Simulation summary

With PET-OMat-S (machine-learned potential), we obtain for MoRu4Co (space group R3, rhombohedral) a volume of 13.5 Å³ per atom.

With MACE-MPA-0 (machine-learned potential), we obtain for ordered Cs0.5K0.25Rb0.25AuSe (space group Imm2, orthorhombic) (uniaxial strain ε = +1% along [100]) (remark: doubtful: it relaxed to a cell whose proportions differ from the given one's by over 8%) a volume of 38.2 Å³ per atom.